We ran DFT-LDA on tetragonal YRhPO (#129) and found that its calculated band gap is 0.0 eV.
We ran GGA-PBEsol on monoclinic titanium telluride (Ti5Te) (#12) (at the lattice parameters of Zr5Te) (remark: without LO-TO splitting) and found that its highest zone-center phonon frequency is 210 cm-1.
We ran Stillinger-Weber (force field) on monoclinic CdHgSeTe (#6) (-1.6% [001] uniaxial strain) and found that its energy relative to the unstrained cell is 1.283 meV/atom and its uniaxial stress, positive in tension is -0.818 GPa.
We ran B3LYP on orthorhombic ZnLi2SiS4 (#31) and found that its calculated smallest direct gap is 4.460 eV.
We ran r²SCAN on LiZn2ScO4 (I-42m) and found that its volume is 12 Å³/atom.
When In2Al3P4As (R3m) is calculated with r²SCAN+D4, the calculated smallest direct gap is 1.498 eV.
When AcCuSeO6 (P312) (on the lattice of AcCuTeO6) is calculated with AM05+U, the largest spin moment on one atom is 0.840 μB.
We ran HSE on cubic strontium hafnium aluminum oxide (Sr2HfAlO6) (#225) and found that its density of states within about 0.2 eV of the Fermi level is 0.383 states/eV per atom.